DFT results

rVV10 gives HfAg2Zn intermetallic (Fm-3m) a formation energy of 0.0 eV/atom. GGA-PBEsol gives Zn5Ag3Al4 intermetallic (Cm) a DOS within ~0.4 eV of EF of 0.257 states/eV per atom and a frequency of the highest optical mode at Γ in the computed cell of 280.9 cm⁻¹. r²SCAN predicts that SrMgSi (Pnma) has a mean atomic volume of 25 Å³ per atom. DFT-LDA gives Hg2Zn4S3Se3 (P3m1) ([0001] axis strained uniaxially by -1%) an energy relative to the unstrained structure of 0.732 meV atom⁻¹ and a σ (uniaxial, tension positive) of -0.993 GPa.